Simulation summary

r²SCAN+rVV10//rev-vdW-DF2 predicts that loss of one H atom from adsorbed HCN to the surface, forming CN* and H*, on Si-terminated CoSi₂(111) (remark: the same calculation in rev-vdW-DF2 missed its lab check) has a forward barrier E_a,fwd, referenced to the adsorbed reactant of 1.25 eV and an energy of the activated complex relative to the reactant in the gas phase of -0.37 eV.